- monoclinic Sc5TiGa6 (space group C2/m, no. 12): r²SCAN volume per atom 18.1 Å³ per atom
- cubic Ta3CoAl2N (space group Fd-3m, no. 227): r²SCAN volume per atom 13.5 Å³ per atom
- tetragonal CaYRhPt (space group P4mm, no. 99): r²SCAN volume per atom 20.5 Å³ per atom
- rhombohedral FrYSe2 (space group R-3m, no. 166): r2SCAN+rVV10 volume per atom 32.8 Å³ per atom
- monoclinic Ca2HfZrSb4 (space group P2/m, no. 10): r2SCAN+rVV10 volume per atom 27.8 Å³ per atom
- monoclinic BiCrO4Cl (space group C2/m, no. 12): r²SCAN volume per atom 17.2 Å³ per atom
- monoclinic K3TlNp2Te6 (space group C2/m, no. 12): r2SCAN+rVV10 volume per atom 36.8 Å³ per atom
- tetragonal CaCu4Al2 (space group I4/mmm, no. 139): r²SCAN volume per atom 14.9 Å³ per atom